| Crystal | Symmetry | Functional | Formation energy [eV/atom] |
|---|---|---|---|
| hexagonal La2ScAlO6 | P-6m2 | DFT-PBEsol | -3.37 |